WO3 (P63cm) | r2SCAN meta-GGA | shear modulus G: 56.6 GPa | Young's modulus of elasticity: 147 GPa | lateral contraction ratio ν: 0.30 | volumetric mass density: 6.37 g/cc | inverse volume compressibility: 123 GPa | A^U: 0.08 [lab value: WO3 (P21/c): density 7.16 g/cm³ (crystalline, approximate), bulk modulus 27 GPa]
tetragonal MgHfZn2 (P4/mmm) | r2SCAN meta-GGA | intensity reflection coefficient at 450 nm: 51 % | intensity reflection coefficient at 550 nm: 48 % | intensity reflection coefficient at 633 nm: 50 % | intensity reflection coefficient at 650 nm: 50 %
triclinic VTe4O12 (P1) | r²SCAN shifted to the HSE06 gap | calculated absorption threshold measured from the band-gap energy: 0.05 eV | photon energy at which the direct absorption coefficient reaches 10 μm⁻¹: 4.04 eV | 589 nm absorption coefficient due to k-conserving transitions: 0.00 per μm | maximum theoretical PV efficiency for a 0.5-micrometer-thick absorber (direct absorption only): 9.0 %
triclinic Ag2Mo2O7 (silver dimolybdate) (P-1) | r2SCAN meta-GGA | electron effective mass: 2.60 m_0
hexagonal Zr4AlPN2 (P-6m2) | r2SCAN meta-GGA | electric field gradient (EFG) V_zz at nitrogen nuclei: -0.12 ×10²¹ V/m² | N quadrupolar asymmetry parameter η_Q: 0.00 | magnitude of the N quadrupole coupling constant: 0.060 MHz | highest NQR transition frequency for N: 0.045 MHz
MgFeO(PO4) (Cc) | r²SCAN+U | average atomic basin volume of magnesium from Bader analysis: 5.2 Å^3 | average atomic basin volume of iron from Bader analysis: 7.8 Å^3 | average atomic basin volume of phosphorus from Bader analysis: 2.8 Å^3 | average atomic basin volume of oxygen from Bader analysis: 14.5 Å^3
monoclinic Ba3Zr2MoO9 (C2/m) | r²SCAN+U | electric field gradient (EFG) V_zz at zirconium nuclei: -1.66 ×10²¹ V/m² | Zr quadrupolar asymmetry parameter η_Q: 0.24 | magnitude of the Zr quadrupole coupling constant: 7.08 MHz | highest NQR transition frequency for Zr: 2.10 MHz | electric field gradient (EFG) V_zz at molybdenum nuclei: -10.1 ×10²¹ V/m² | Mo quadrupolar asymmetry parameter η_Q: 0.07
C13H13FO4S (P-1) | r²SCAN+rVV10 | avg. Bader charge (C): 0.24 e | avg. Bader charge (H): 0.08 e | avg. Bader charge (O): -1.22 e | avg. Bader charge (S): 1.38 e | avg. Bader charge (F): -0.69 e
cubic LiCaIrH6 (F-43m) | r2SCAN meta-GGA | average atomic basin volume of lithium from Bader analysis: 4.0 Å^3 | average atomic basin volume of calcium from Bader analysis: 12.6 Å^3 | average atomic basin volume of iridium from Bader analysis: 20.4 Å^3 | average atomic basin volume of hydrogen from Bader analysis: 8.1 Å^3
Ti3TaNi2 (P4/mmm) | r2SCAN meta-GGA | density of states at the Fermi energy: 1.09 per eV per atom
RuRhPt4 (P4/mmm), 99Ru Mössbauer spectrum | r2SCAN meta-GGA | Ru IS vs. Ru metal: -0.25 mm/s | electric quadrupole interaction parameter eQV_zz for ruthenium: -0.10 mm/s | electric field gradient (EFG) V_zz at ruthenium nuclei: -1.23 ×10²¹ V/m² | Ru quadrupolar asymmetry parameter η_Q: 0.00
monoclinic WCoB (P21/m) | r2SCAN meta-GGA | W 5d orbital occupancy per atom: 4.9 | barycentre of the filled part of the W 5d band referenced to the Fermi energy: -3.92 eV | Co 3d orbital occupancy per atom: 7.8 | barycentre of the filled part of the Co 3d band referenced to the Fermi energy: -2.50 eV | B 2p orbital occupancy per atom: 2.7 | barycentre of the filled part of the B 2p band referenced to the Fermi energy: -4.73 eV